Compound; Case; Functional; Remark; Nuclear quadrupole coupling constant C_Q of ⁷¹Ga [MHz]; Quadrupole asymmetry parameter η
a-InGaZnO₄ (cooling rate 270 K/ps); "Ga atom (bonded to 5 O; 2.57 Å from the defect) at interstitial H (charge -1; as a hydroxyl; nearest metals Ga at 2.5 Å, Ga at 2.6 Å, Zn at 2.6 Å, In at 2.7 Å and Ga at 2.8 Å)"; DFT (r2SCAN); "such values missed their lab check; a learned potential made the glass; it may ionize in a larger cell; metals trap two of the electrons, and in HSE06 such forms are almost never as stable as charge +1; includes a lasting rearrangement of the glass"; 27.8; 0.18